Calculated properties

rutile SnO2 in P42/mnm, No. 136, zinc atom occupying a tin lattice site, charge -1, spin 1/2, about Cs symmetry, nucleus: Sn with 6 O at 2.00 to 2.13 Å, 2.13 Å from the atom with the most spin; DFT-HSE06 (remark: the isotropic part lacks core polarization); principal ¹¹⁹Sn hyperfine value (smallest in size): 137 MHz; principal ¹¹⁹Sn hyperfine value (middle in size): 140 MHz; principal ¹¹⁹Sn hyperfine value (largest in size): 155 MHz